Computed values

Crystal  Symmetry  Functional  Spectral reflectance R(λ) at 450 nm [%]  Spectral reflectance R(λ) at 550 nm [%]  Spectral reflectance R(λ) at 633 nm [%]  Spectral reflectance R(λ) at 650 nm [%]
tetragonal Ba2Pd4InSn3  P-4m2, #115  r²SCAN  38  65  69  70
monoclinic Zr2CO  C2/c, #15  r²SCAN  43  67  73  73
monoclinic ordered ZnGa1.5Al3.5  P2/m, #10  r²SCAN  90  90  89  89
orthorhombic SrAgAl2Si  Imm2, #44  r²SCAN  55  47  47  47
tetragonal TmCo2B2C  I4/mmm, #139  r²SCAN  53  59  57  56
Ca2Cu3Ga  P63/mmc  r²SCAN  54  64  55  54
orthorhombic La3Mg2Co  Cmmm, #65  r²SCAN  60  60  64  64
orthorhombic MoRh5  Cmmm, #65  r²SCAN  73  75  76  76
chalcopyrite copper indium diselenide  I-42d, #122  r²SCAN  25  28  33  34
Ca2Zn6Si3  P-62m  r²SCAN  57  52  48  47
Ni4AuZn3  Pmma  r²SCAN  47  55  59  60
orthorhombic Hf3Ni  Cmcm, #63  r²SCAN  54  52  56  58
LaCu2Al2  I4/mmm  r²SCAN  55  55  52  53
tetragonal Mg2Pt5ZnSi2  P4/mbm, #127  r²SCAN  52  57  55  55
orthorhombic Sr4InGe3  Pmm2, #25  r²SCAN  46  43  38  37
tetragonal CaPtAs  I4_1md, #109  r²SCAN  40  43  40  40